Calculated properties

According to HSE06, O-site Cl in amorphous Ga-Zn mixed oxide ([Ga]:[Zn] = 1:5) (site-averaged) (remark: a learned potential made the glass; not checked against measurements) has a reaction energy ΔE for V_O (charge 0) + ½Cl2 → filled site (charge +1) with E_F at the conduction band minimum (negative if favourable) of -1.78 eV and a reaction energy ΔE for V_O (charge +2) + ½Cl2 → filled site (charge +1) with E_F at the conduction band minimum (negative if favourable) of -2.75 eV.

According to DD-PBE0, O-site Cl in amorphous Ga-Zn mixed oxide ([Ga]:[Zn] = 2:1) (first coordination shell of the O site before defect formation: Ga 1.94 Å, Zn 1.97 Å, Zn 1.98 Å, Ga 2.13 Å) (remark: a learned potential made the glass; not checked against measurements; one site in one model) has a reaction energy ΔE for V_O (charge 0) + ½Cl2 → filled site (charge +1) with E_F at the conduction band minimum (negative if favourable) of -1.32 eV and a reaction energy ΔE for V_O (charge +2) + ½Cl2 → filled site (charge +1) with E_F at the conduction band minimum (negative if favourable) of -3.14 eV.

At the HSE06 level, O-site Cl in amorphous Ga-Zn mixed oxide ([Ga]:[Zn] = 5:1) (O site originally coordinated by two Ga at 1.81 and 1.92 Å and one Zn at 2.02 Å) (remark: a learned potential made the glass; not checked against measurements; one site in one model) shows a reaction energy ΔE for V_O (charge 0) + ½Cl2 → filled site (charge +1) with E_F at the conduction band minimum (negative if favourable) of -0.63 eV and a reaction energy ΔE for V_O (charge +2) + ½Cl2 → filled site (charge +1) with E_F at the conduction band minimum (negative if favourable) of -2.00 eV.

According to HISS, O-site Cl in amorphous In-Zn mixed oxide ([In]:[Zn] = 1:3) (where the host O had one 2.02 Å bond to Zn and three bonds to In of 2.11, 2.11 and 2.45 Å) (remark: a learned potential made the glass; not checked against measurements; one site in one model) has a reaction energy ΔE for V_O (charge 0) + ½Cl2 → filled site (charge +1) with E_F at the conduction band minimum (negative if favourable) of -1.79 eV and a reaction energy ΔE for V_O (charge +2) + ½Cl2 → filled site (charge +1) with E_F at the conduction band minimum (negative if favourable) of -1.34 eV.

According to HSE06 (relaxed in HSE06), Cl occupying the oxygen site in a-Ga2O3 (at the position of a host O atom formerly bound to Ga (1.81 Å), Ga (1.89 Å) and Ga (1.90 Å)) (remark: a learned potential made the glass; not checked against measurements; one site in one model; includes a lasting rearrangement of the glass) has a reaction energy ΔE for V_O (charge 0) + ½Cl2 → filled site (charge +1) with E_F at the conduction band minimum (negative if favourable) of -0.32 eV.

According to DD-PBE0, O-site N in amorphous Ga-Zn mixed oxide ([Ga]:[Zn] = 1:1) (in place of an O atom that was bonded to two Ga (1.85, 1.89 Å) and two Zn (2.12, 2.25 Å)) (remark: a learned potential made the glass; not checked against measurements, and a related check on crystals missed; one site in one model) has a reaction energy ΔE for V_O (charge 0) + ½N2 → filled site (charge -1) with E_F at the conduction band minimum (negative if favourable) of -1.13 eV and a reaction energy ΔE for V_O (charge +2) + ½N2 → filled site (charge -1) with E_F at the conduction band minimum (negative if favourable) of -3.22 eV.

According to HSE06, Cl on O's site in amorphous In-Zn oxide (In:Zn = 2:1) (at an O site originally bonded to Zn at 1.87 Å, In at 2.04 Å, Zn at 2.05 Å) (remark: a learned potential made the glass; not checked against measurements; one site in one model; includes a lasting rearrangement of the glass) has a reaction energy ΔE for V_O (charge 0) + ½Cl2 → filled site (charge +1) with E_F at the conduction band minimum (negative if favourable) of -2.40 eV and a reaction energy ΔE for V_O (charge +2) + ½Cl2 → filled site (charge +1) with E_F at the conduction band minimum (negative if favourable) of -3.26 eV.